Computed values

Compound & Case & Method & Remark & BDE(0 K) [eV] \\
\hline
gas-phase dissociation HfCl2(OiPr) → HfCl2 + OiPr & - & PBE0-D3(BJ)//ωB97X-D3(BJ) & not checked against measurements & 5.29 \\
gas-phase dissociation TeMe(CF3) → Te(CF3) + CH3 & - & PBE0-D3(BJ)//ωB97X-D3(BJ) & not checked against measurements & 2.33 \\
Zn–I bond in gas-phase ZnI & - & B2GP-PLYP-D3(BJ)//ωB97X-D3(BJ) & not checked against measurements & 1.08 \\
the gas-phase dissociation GaF2Br → GaFBr + F & - & B2GP-PLYP-D3(BJ)//ωB97X-D3(BJ) & not checked against measurements & 5.13 \\
dissociation of CBrI$_{2}$ into CBrI and I in the gas phase & - & r2SCAN-D4//ωB97X-D3(BJ) & not checked against measurements & 1.91 \\
gas-phase dissociation SiMe3(acac) → SiMe3 + acac & acac: acetylacetonato & B2GP-PLYP-D3(BJ)//ωB97X-D3(BJ) & not checked against measurements & 4.28 \\
gas-phase dissociation n-Si4H10 → SiH3SiH2SiH2 + SiH3 & parent molecule: tetrasilane & CCSD(T)//ωB97X-D3(BJ) & not checked against measurements & 3.18 \\
dissociation of SiH$_{2}$Cl$_{2}$ into SiH$_{2}$Cl and Cl in the gas phase & - & B2GP-PLYP-D3(BJ)//ωB97X-D3(BJ) & not checked against measurements & 4.65 \\
dissociation of CH$_{2}$FI into CHFI and H in the gas phase & - & PBE0-D3(BJ)//ωB97X-D3(BJ) & not checked against measurements & 4.03 \\
gas-phase dissociation MeN=CH2 → H2CN + CH3 & parent molecule: N-methylmethanimine & PBE0-D3(BJ)//ωB97X-D3(BJ) & not checked against measurements & 3.01 \\
the gas-phase dissociation PhNHMe → C7H8N (SMILES C[N]c1ccccc1) + H & parent molecule: N-methylaniline & r2SCAN-D4//ωB97X-D3(BJ) & not checked against measurements & 3.56 \\
gas-phase dissociation Mg(OH)(OtBu) → Mg(OtBu) + OH & - & B2GP-PLYP-D3(BJ)//ωB97X-D3(BJ) & not checked against measurements & 4.59 \\
the gas-phase dissociation MoCpCl → MoCl + Cp & - & r2SCAN-D4//ωB97X-D3(BJ) & not checked against measurements & 3.60 \\
gas-phase dissociation SiPhF2 → SiF2 + Ph & - & ωB97M-V//ωB97X-D3(BJ) & not checked against measurements & 2.02 \\
gas-phase dissociation Ir(EtCp)2 → Ir(EtCp) + EtCp & - & ωB97M-V//ωB97X-D3(BJ) & not checked against measurements & 4.64 \\
gas-phase dissociation SiBr(OMe)2 → SiBr(OMe) + OCH3 & - & CCSD(T)//ωB97X-D3(BJ) & not checked against measurements & 2.90 \\